Calculated properties

Crystal, Symmetry, Method, K0 [GPa]
Ta8LaC8, #65, r²SCAN, 167
AlLiC, #62, r²SCAN, 124
YLa2O3, #164, r2SCAN+rVV10, 140
Zr3Te2, I4/mmm, r2SCAN+rVV10, 53